1. Ba3Ti2S7 in I4/mmm, at 1 GPa: HISS (remark: doubtful) calculated smallest direct gap 1.127 eV
2. rhombohedral Cu$_3$AsSe$_3$S in R3m, #160: r²SCAN+D4 electronic DOS in a window of about ±0.4 eV centered on the Fermi energy 0.407 states/eV per atom, E$_{mix}$ (ref. Cu$_3$AsS$_4$ and Cu$_3$AsSe$_4$, both P$\bar{4}$3m) 4.486 meV/atom